Simulation summary

4H-SiC in P63mc, Mg on Si's site next to S on C's site, 4H polytype, charge +1, spin 1/2, on the quasi-cubic site of C and the quasi-cubic site of Si, about C1 symmetry, nucleus: Si with 4 C at 1.85 to 1.89 Å, 1.85 Å from the atom with the most spin
functional: r2SCAN on HSE06 geometries
remark: the isotropic part lacks core polarization
Si-29 contact hyperfine constant: 26.5 MHz
anisotropic HF interaction constant b for ²⁹Si (defined by A∥ = a + 2b): -1.41 MHz

diamond cubic elemental silicon, substitutional Bi adjacent to substitutional Au (BiSi–AuSi), charge -1, spin 1/2, about C1 symmetry, nucleus: Si with 3 Si at 2.32 Å and 1 Au at 2.35 Å, 4.13 Å from the atom with the most spin
functional: DD-PBE0 on HSE06 geometries
remark: rough, as it's sensitive to the k-mesh; the isotropic part lacks core polarization
Si-29 contact hyperfine constant: 17.7 MHz
anisotropic HF interaction constant b for ²⁹Si (defined by A∥ = a + 2b): 0.45 MHz